Computed values

compound	symmetry	functional	density of states within about 0.2 eV of the Fermi level [states/eV per atom]
hexagonal Zr6ZnSb2	#189	HSE06	0.383